Computed values

LaNiCuZn (R3m) was studied in PBEsol, where its Debye characteristic temperature from elastic data equals 264.4 K.
Within r2SCAN, LaGdCo6B4 (P6/mmm) (remark: doubtful) is found to have a Debye characteristic temperature from elastic data of 565.5 K.
ordered BeS$_{0.5}$Se$_{0.5}$ (I$\bar{4}$2d) was studied in LDA, where its Debye characteristic temperature from elastic data equals 558.4 K.
Within PET-OMat-S (machine-learned potential), AgBSe$_{2}$ (C2/m) is found to have a Debye characteristic temperature from elastic data of 195.1 K.
Within PBEsol, CaAl2Te4 (Cccm) is found to have a Debye characteristic temperature from elastic data of 199.5 K.
Hg2CuTi-type Ti$_{2}$CoSi was studied in LDA, where its Debye characteristic temperature from elastic data equals 416.9 K.
NaLiSrBr4 (Cm) was studied in PET-OMAD-S (machine-learned potential), where its Debye characteristic temperature from elastic data equals 127.0 K.
RaPbSe2 (R-3m, rhombohedral) was studied in SOGGA, where its Debye characteristic temperature from elastic data equals 178.5 K.